CsCl-type SiRu [Pm-3m], -0.8% biaxial strain in the (001) plane; PBEsol; density of states within about 0.2 eV of the Fermi level 0.113 states/eV per atom; energy relative to the unstrained cell 2.985 meV/atom; mean in-plane stress, positive in tension -4.913 GPa
NiAs-type SnCu; LDA; density of states within about 0.2 eV of the Fermi level 0.333 states/eV per atom; mean Fermi velocity 11.04 10⁵ m/s
TaN [P6_3mc]; PBEsol; density of states within about 0.2 eV of the Fermi level 0.210 states/eV per atom; mean Fermi velocity 3.202 10⁵ m/s
ReMoS2Te2 [P3m1]; PBEsol; density of states within about 0.2 eV of the Fermi level 0.424 states/eV per atom
MnNiGeSn [F-43m]; AM05; density of states within about 0.2 eV of the Fermi level 0.962 states/eV per atom; mean Fermi velocity 3.368 10⁵ m/s; spin polarisation near the Fermi level -28.94 %; largest spin moment on one atom 3.504 μB
alpha-Sn [Fd-3m], +1.5% uniaxial strain along [111]; r²SCAN; density of states within about 0.2 eV of the Fermi level 0.031 states/eV per atom
ZrMoTi2Si4 [Pmmm]; PBE; density of states within about 0.2 eV of the Fermi level 0.553 states/eV per atom
ζ′-Au5Sn; LAK; density of states within about 0.2 eV of the Fermi level 0.247 states/eV per atom